Computed values

Within HLE16, orthorhombic CS2 in Cmce, #64 ((001) biaxial strain, ε_∥ = -2.4%, ε_⊥ = 0) is found to have an onset of strong absorption (10 per μm) of 3.696 eV, a reflectance at 589 nm of 13.09 %, a refractive index at 589 nm of 2.134, an extinction coefficient at 589 nm of 0.000, a refractive index at 193 nm of 1.035 and an extinction coefficient at 193 nm of 0.007.